Simulation summary

Ir2CoZn (space group R3m) | MACE-MPA-0 (machine-learned potential) | volume: 13.7 Å³ per atom
Sr2SnBiO6 (space group Fm-3m) | PBEsol | density of states within about 0.4 eV of the Fermi level: 0.103 states/eV per atom | highest zone-centre vibration of the computed cell: 699.2 cm⁻¹
TiCuGeSi (space group P4/nmm) | r2SCAN+SOC (remark: doubtful: it includes the strain energy of another functional's geometry) | formation energy: -0.39 eV per atom
germanium ditelluride (GeTe2), film with its surfaces parallel to the (001) planes, about 12 Å thick | optB86b-vdW | electron affinity: 4.96 eV
ordered Ta0.5Nb0.5 (space group Fd-3m), Hf_Nb, 1 in 16 | HSE12s | density of states within about 0.4 eV of the Fermi level: 1.205 states/eV per atom
HgP2 (space group P4_32_12), Pb_P (next to 2 P), 1 in 32 | r2SCAN | substitution energy: 1.33 eV
ordered Ga0.4Al0.6N (space group R3m), V_N[0] (site 5 of 5), 40-atom cell | r2SCAN | mean outward shift of the defect site's first shell of neighbours: -0.027 Å | largest shift of a host atom: 0.141 Å
VMoSi, film with its surfaces parallel to the (10-10) planes, about 12 Å thick (on the ordered crystal's own axes), with Hf for the outermost V | PBEsol | density of states within about 0.2 eV of the Fermi level: 0.627 states/eV per atom